Calculated properties

* α-quartz silica (space group P3221, #154), S–H defect pair (S_O–H_i), net spin 0 μB at charge +1 and 1 μB at charge 0, in a metastable form at charge 0: r2SCAN + one-dimensional multiphonon theory with HSE06 coupling (remark: one charge is never the lowest (negative U); one vibration describes it poorly; such values missed their lab check badly, and real capture can be far faster) direct multiphonon capture cross-section at 300 K (hole capture at charge 0) 2.1e-17 cm²
* one Co interstitial in carbon-doped oxide (SiCOH) with a methyl-to-Si ratio of 1/3, charge +1, mean over cells: r²SCAN (remark: the glass is a bond-switching model) Bader charge of Co (at the transition state of migration) 0.79 e, net spin moment (at the transition state of migration) 2 μB, distance from Co to its nearest atom (at the transition state of migration) 1.97 Å, strain energy of the glass (at the transition state of migration) 0.58 eV
* InAl3As4 (space group P-43m, #215), Ru-for-Al substitution, an ordered alloy: DD-RSH-CAM (remark: less sure for a partly filled d or f shell) transition level above valence band (+1/0) 0.66 eV, transition level below conduction band (+1/0) 1.60 eV, transition level above valence band (0/-1) 1.35 eV, transition level below conduction band (0/-1) 0.91 eV, transition level above valence band (-1/-2) 1.80 eV, transition level below conduction band (-1/-2) 0.45 eV
* amorphous In-Ga-Zn oxide (In:Ga:Zn = 1:1:2), Zn atom (bonded to 4 O; 2.41 Å from the defect) at interstitial H (charge -1; as a hydroxyl; nearest metals Zn at 2.4 Å, Zn at 2.5 Å, Zn at 2.6 Å, Zn at 2.7 Å and In at 2.8 Å): r²SCAN (remark: not checked against measurements; a learned potential made the glass; it may ionize in a larger cell; metals trap two of the electrons, and in HSE06 such forms are almost never as stable as charge +1; without the cell's charged background, about 0.2 eV higher per unit of positive charge; with the core hole its sign may differ) initial-state Zn 1s binding-energy shift (relative to its element's mean in the defect-free film) 0.19 eV, initial-state Zn 1s binding-energy shift (relative to the same atom without the defect) 0.06 eV
* zinc-blende SiGe (space group F-43m, #216), Au-for-Si substitution, an ordered alloy, charge 0, spin 1/2, about Cs symmetry, nucleus: Si with 4 Ge at 2.40 to 2.42 Å, 4.5 Å from the atom with the most spin, mean of 2 alike: r2SCAN on HSE06 geometries (remark: not the lowest state that a search found; the ground state is unsure; sensitive to the k-mesh; the isotropic part lacks core polarization) isotropic ²⁹Si hyperfine coupling a -12.7 MHz, axial ²⁹Si hyperfine coupling b (A∥ = a + 2b) -2.13 MHz
* the transition state for diffusion of O into the Pt(111) surface, the most weakly bound atom of an adsorbed layer of 4.2 O atoms/nm² (2 per cell), with the others left on the surface, between its most stable site on the surface and that up to 2.15 Å deep: rev-vdW-DF2 height of O above the clean surface's top atoms 0.13 Å, distance from O to the nearest Pt 1.92 Å, distance from O to the nearest other O of the layer 3.87 Å, Bader charge of O -0.77 e
* 16-formula-unit rock-salt MgO supercell with 2 Ga_Mg and 2 Li_Mg, lowest arrangement found, stress-free, space group P4/mmm, pseudocubic axes a ≤ b ≤ c: GGA-PBEsol (remark: not checked against measurements) lattice constant a 4.187 Å, lattice constant b 4.200 Å, lattice constant c 4.200 Å, volume per formula unit 18.46 Å³
* amorphous gallium zinc oxide with an atomic Ga:Zn ratio of 5:1, O atom (bonded to 3 Ga; 2.39 Å from the defect) at an O vacancy holding two H (charge 0; as two H on metals; the missing O was bonded to 2 Ga and 1 Zn; nearest metals Ga at 1.7 Å, Ga at 1.9 Å, Zn at 2.0 Å, Ga at 3.0 Å and Ga at 3.2 Å): r²SCAN (remark: not checked against measurements; a learned potential made the glass; with the core hole its sign may differ) initial-state O 1s binding-energy shift (relative to its element's mean in the defect-free film) 0.19 eV, initial-state O 1s binding-energy shift (relative to the same atom without the defect) -0.47 eV
* initially bare TiN(100), then modified (N replaced by 2 O: 11.2 per nm²), recoil ejection of O from the surface, kick along the outward normal to the O atom, which has 2 O-Ti bonds to the surface and lies 0.08 Å below the highest atom, 0.71 nm² cell at 0 K, one trajectory after a recoil of 11.31 eV: r2SCAN molecular dynamics kinetic energy of the O along the normal (at 56.5 fs) 0.99 eV, kinetic energy of the O along the normal (at 72.25 fs) 0.73 eV
* shorted metal-ferroelectric-metal structure of Pca2_1 Hf0.5Zr0.5O2(111) with Ru(0001) as top and bottom electrodes, 6 cation planes thick, ordered alloy, hcp Ru strained to fit the film, abrupt single-domain model, polarization counted from cubic fluorite, with Mg in place of all the outermost cations and 1 O removed for each outermost cation at its top interface, polarized away from the top interface, at the interface that the polarization points away from: r2SCAN+rVV10 (remark: not checked against measurements; the film reconstructed here) distance from the film's outermost cations to the electrode's first plane 2.59 Å, buckling of the electrode's first plane 0.19 Å, Bader charge of the nearer half of the electrode -0.42 e/nm²
* hydroxylated α-Al2O3(0001) surface with 15.3 bridging OH groups per nm², C atom (in a molecule with no bond to the surface; bonded to H, 2 C and Ru; one of 8 alike) of intact adsorbed Ru(EtCp)2, coverage 0.73 per nm²: HSE06 ΔSCF on r2SCAN+rVV10 geometries (remark: not checked against measurements) core-level C 1s binding-energy shift (relative to C bonded to H, 2 C and Ru in gaseous Ru(EtCp)2, a mean over 8 such atoms) -0.95 eV
* bare (110) face of GaAs, surface As atom (bonded to 2 Ga, and to O of the adsorbate; 0.2 Å above the adsorbate-free surface's top heavy atom) beside intact adsorbed RuO4, coverage 0.74 per nm²: HSE06 ΔSCF on r2SCAN+rVV10 geometries (remark: its lab check passed, but had no case like this; partly dissociated, with a bond stretched by over 18%; a bond of the surface opens) core-level As 3d5/2 binding-energy shift (relative to the substrate's own line) 0.51 eV
* hydroxylated (0001) slab of wurtzite ZnO (bridging OH: 5.6 nm⁻²), Zn atom (in HOZn; bonded to O, and to 2 O of the surface) of the adsorbed product of the step O-ZnEt* + OH → O-Zn(OH)* + Et (earlier: ZnEt2 binds at O-H and loses Et as C2H6), coverage 0.92 per nm²: r2SCAN ΔSCF on r2SCAN+rVV10 geometries (remark: its lab check passed, but had no case like this; the slab has an unscreened polarization field; the slab's own field lowers the top's lines by roughly 0.2 eV against the substrate's; the product may have lower forms) core-level Zn 2p3/2 binding-energy shift (relative to the substrate's own line) 0.95 eV, initial-state part of the Zn 2p3/2 shift (relative to the substrate's own line) 0.82 eV
* amorphous oxide with a metal composition of In:Ga:Zn = 2:3:1, O atom (bonded to 2 In and 2 Ga; 2.84 Å from the defect) at interstitial H (charge +1; as a hydroxyl; nearest metals Ga at 2.4 Å, Ga at 2.5 Å, In at 2.7 Å, Ga at 2.9 Å and Ga at 3.0 Å): LAK on r2SCAN geometries (remark: such values missed their lab check; a learned potential made the glass; the sign means little, as η is near 1) quadrupole coupling C_Q of ¹⁷O -2.25 MHz
* H2O adsorbed on Mo(321) precovered with 9.0 CO per nm², 1.11 nm² cell: rev-vdW-DF2 (remark: the layer rearranges into a higher form than its reference, and a lower one may exist; the layer has a lower arrangement that the search missed; the search may have missed a lower arrangement of the layer) net Bader charge on the adsorbate 0.07 e, highest harmonic wavenumber of the adsorbate 3409 cm-1
* out-diffusion of nitrogen at the (100) face of tungsten, 1.2 N atoms/nm², from its most stable site 2.15 to 4.3 Å deep to that up to 2.15 Å deep: r2SCAN+rVV10 on rescaled rev-vdW-DF2 geometries (remark: the same calculation in rev-vdW-DF2 missed its lab check) overall barrier (without zero-point energy) 0.93 eV